| formula | space group | system | functional | electron affinity [eV] |
|---|---|---|---|---|
| Sr2CuO2(CO3) | I4/m | (001) slab, terminated by a half layer of O, with a half layer of O4C4, a half layer of O and Sr beneath, from the bulk band edges | HSE | 4.20 |